Simulation summary

| Crystal | Symmetry | System | Theory | Remark | Result |
|---|---|---|---|---|---|
| A15 Nb3Pt | Pm-3n | +1% uniaxial strain along [110] | PET-OMat-S (machine-learned potential) | - | E$_{strain}$ 1.136 meV per atom; uniaxial stress σ (positive in tension) 2.018 GPa |
| rubidium palladium fluoride Rb$_2$PdF$_6$ | #225 | -3% biaxial strain in the (001) plane, other dimensions held | rev-vdW-DF2 | - | E$_{strain}$ 4.651 meV per atom; average in-plane normal stress (+ tensile, − compressive) -1.588 GPa |
| SnSiGe$_2$ | #8 | +2% biaxial strain in the (001) plane | WC | - | E$_{strain}$ 7.653 meV per atom; average in-plane normal stress (+ tensile, − compressive) 2.312 GPa |
| K2MgH4 | I4/mmm | +3.6% biaxial strain in the (001) plane | r2SCAN | - | E$_{strain}$ 6.684 meV per atom; average in-plane normal stress (+ tensile, − compressive) 1.776 GPa |
| CaIn$_2$ intermetallic | #194 | -2.4% biaxial strain in the (0001) plane | r2SCAN | doubtful | E$_{strain}$ 13.53 meV per atom |
| TiAl$_2$ intermetallic | #65 | +1.5% uniaxial strain along [001] | PET-OMat-S (machine-learned potential) | - | E$_{strain}$ 1.615 meV per atom; uniaxial stress σ (positive in tension) 2.150 GPa |
| Y5Ni2Bi | I4/mcm | +2.4% biaxial strain in the (001) plane | PBEsol | - | E$_{strain}$ 6.506 meV per atom; average in-plane normal stress (+ tensile, − compressive) 1.810 GPa |
| CoAg$_2$Cu intermetallic | #25 | +3% biaxial strain in the (001) plane | EAM (force field) | - | E$_{strain}$ 11.82 meV per atom; average in-plane normal stress (+ tensile, − compressive) 4.194 GPa |
| GeSiO$_4$ | #65 | +1.5% uniaxial strain along [100], other dimensions held | vdW-DF-C09 | - | E$_{strain}$ 3.219 meV per atom; uniaxial stress σ (positive in tension) 7.713 GPa |
| Ge$_3$Si$_5$C$_4$ | #6 | +1.6% biaxial strain in the (100) plane, other dimensions held | PBE | doubtful | E$_{strain}$ 5.154 meV per atom |
| MgZnSiO$_4$ | #12 | -2% uniaxial strain along [010] | rigid-ion Morse (force field) | - | E$_{strain}$ 1.045 meV per atom; uniaxial stress σ (positive in tension) -1.654 GPa |
| CuAu-I-type Ga$_2$SbAs | - | -0.5% biaxial strain in the (001) plane | PET-OMat-S (machine-learned potential) | - | E$_{strain}$ 0.370 meV per atom; average in-plane normal stress (+ tensile, − compressive) -0.442 GPa |